DFT results

InGa3Al2As2Sb4 in #8 | PBE | mixing energy relative to Ga2AlAsSb2 and In2AlAsSb2 in the Cm structure 0.827 meV atom⁻¹